With PBEsol, we obtain for Ba3In2As2P2 (Cm) a ΔE_mix vs. C2/m Ba3In2As4 and C2/m Ba3In2P4 of 3.050 meV atom⁻¹. Calculations on Ba3In2AsP3 (Cm) with SG4 (remark: doubtful: it includes the strain energy of another functional's geometry) yield a ΔE_mix vs. C2/m Ba3In2As4 and C2/m Ba3In2P4 of 12.62 meV atom⁻¹.